Calculated properties

[PET-OMat-S (machine-learned potential)] (100)-oriented ordered Hf0.25Zr0.75N surface in Imm2, d_slab = 7.9 Å: γ_surf = 1.9 J m-2